1. sapphire (aluminum(III) oxide), aluminum-site yttrium adjacent to the oxygen vacancy, charge state -1, total spin 1/2, approximate point group C1: r2SCAN on HSE06 geometries total aluminum spin population 0.38 electrons, total oxygen spin population 0.25 electrons, total yttrium spin population 0.36 electrons
2. gas-phase protolysis ScCp2Cl + HCl → ScCpCl2 + CpH: ωB97M-V//ωB97X-D3(BJ) (remark: this method missed its lab check on activation energies) activation enthalpy ΔH‡ at 298 K for the singlet pathway from isolated reactants 12.1 kJ mol⁻¹
3. β-Si3N4(0001) with 6.0 NH2 and 6.0 NH per nm², etch step (*N)SnF3 + HF(g) → *NH + SnF4(g) (HF breaking the last Sn-N back bond; once the site has reacted with 2 HF; Sn in place of the reacting Si atom; the site also has a dative bond to *NH; the site also has a dative bond to *NH2), 1.50 nm² cell: r2SCAN+rVV10 (remark: this method missed its lab check on barriers) energy barrier from the adsorbed reactants to the transition state 1.27 eV
4. Re (space group P63/mmc), cleavage on the (11-20) plane, cut between atomic planes 1.38 Å apart: r2SCAN (remark: in r2SCAN the structure is unstable, or nearly so, even before it's strained) bonds cut per unit area of the cleavage plane 56.3 per nm², longitudinal modulus along the plane normal 644 GPa
5. AlN(10-10), with one OH on each top Al and one H on each top N, Ti atom (bonded to 4 Cl, and to 2 O of the surface) of intact adsorbed TiCl4, coverage 1.08 per nm²: PBEsol ΔSCF on r2SCAN+rVV10 geometries (remark: its lab check passed, but had no case like this; the surface is metastable, as it has a lower form; its calibration, in a metal, may not carry over; less sure, as electrons probably drifted into a level that the hole pulls down; less sure for a transition metal in a compound) Ti 2p3/2 binding energy (referenced to the vacuum level of the adsorbate-free surface, calibrated to one measured line) 462.62 eV
6. a Ge vacancy near the interface of pseudomorphic Si0.5Ge0.5 on Si(001), 2.1 Å into the Si0.5Ge0.5 from interface 1, at a site bonded to 4 Si: r2SCAN (remark: one site in one model; a nearby site is lower; a lower state of another sort isn't counted; not converged with the cell's size; the same calculation in HSE06 missed its lab check) defect effective U parameter centered on charge state -1 -0.01 eV
7. amorphous InGaZnO4, O atom (bonded to 1 Ga and 2 Zn; to 1 In, 1 Ga and 2 Zn without the defect; 3.21 Å from the defect) at interstitial H (charge -1; as a hydroxyl; nearest metals Ga at 2.6 Å, Ga at 2.7 Å, In at 2.9 Å, Ga at 3.0 Å and Ga at 3.4 Å): r2SCAN (remark: not checked against measurements; a learned potential made the glass; metals trap two of the electrons, and in HSE06 such forms are almost never as stable as charge +1; includes a lasting rearrangement of the glass; without the cell's charged background, about 0.2 eV higher per unit of positive charge; with the core hole its sign may differ) O 1s XPS binding energy shift (initial-state approximation) referenced to the mean of all O sites in the defect-free film 0.04 eV, initial-state ΔBE(O 1s) vs. the same atom without the defect -0.44 eV
8. α-cristobalite SiO2(101) with 4.9 single silanols per nm², band of the bend of OH bonded to Si (the lower in wavenumber of 2 such; one mode per cell) at the reacting site after the step Mg-O-H* + Hf(NMe2)4 → Mg-O-Hf(NMe2)3* + HNMe2 (earlier: MgCp2 binds at O-H and loses Cp as CpH, then H2O replaces the grafted group's Cp with OH, releasing CpH), 1.6 nm² cell: PBEsol (remark: not checked against measurements; the product may have lower forms) surface-normal component of the infrared intensity per cell 1.2 km/mol
9. In-Ga-Zn oxide (amorphous, 5:1:3 metal atomic ratio), O atom (bonded to 2 In and 1 Zn; 3.88 Å from the defect) at interstitial H (charge -1; as a hydroxyl; nearest metals In at 2.5 Å, In at 2.5 Å, Zn at 2.5 Å, In at 2.6 Å and In at 2.7 Å): HSE06 on r2SCAN geometries (remark: such values missed their lab check; a learned potential made the glass; it may ionize in a larger cell; metals trap two of the electrons, and in HSE06 such forms are almost never as stable as charge +1; includes a lasting rearrangement of the glass) ¹⁷O quadrupole coupling C_Q (eQV_zz/h) 4.88 MHz
10. amorphous In-Zn-O with In:Zn = 1:3, Zn atom (bonded to 5 O; to 4 O without the defect; 2.90 Å from the defect) at interstitial H (charge -1; as a hydroxyl; nearest metals In at 2.6 Å, Zn at 2.7 Å, In at 2.7 Å, Zn at 2.9 Å and Zn at 2.9 Å): r2SCAN (remark: such values missed their lab check; a learned potential made the glass; it may ionize in a larger cell; metals trap two of the electrons, and in HSE06 such forms are almost never as stable as charge +1; includes a lasting rearrangement of the glass; the sign means little, as η is near 1) nuclear quadrupole coupling constant C_Q of ⁶⁷Zn 27.1 MHz, EFG asymmetry parameter η 0.97
11. bulk Ge (Fd-3m) containing Pb_Ge defects at a site fraction of 0.781% (3.4×10²⁰ cm⁻³), periodic charge-neutral doping, pristine r2SCAN lattice constants, SOC not included, using the L-valley conduction band edge: HSE06 on r2SCAN geometries (remark: not checked against measurements) conduction band velocity normalized to the undoped band's at the level one electron per dopant would reach (corrected for the dopant array's band folding) 1, conduction-band spectral weight after unfolding, at the energy one electron per impurity atom would reach 99 %, Pb character of the conduction band at the Fermi level corresponding to one electron per dopant 0.5 %, replaced-atom character of the undoped conduction band at the energy corresponding to a filling of one electron per dopant 0.8 %
12. hydroxylated monoclinic ZrO2(-111), with 4.5 bridging OH per nm², S atom (in OS; bonded to O, and to 2 O of the surface) of reacted SOCl2 (split into OS (on O and Zr), HCl (with H from the slab, on Zr) and Cl (on Zr)), coverage 0.75 per nm²: HSE06 ΔSCF on r2SCAN+rVV10 geometries (remark: its lab check passed, but had no case like this; other products may be lower) S 2p3/2 binding energy (referenced to the vacuum level of the adsorbate-free surface, calibrated to one measured line) 172.48 eV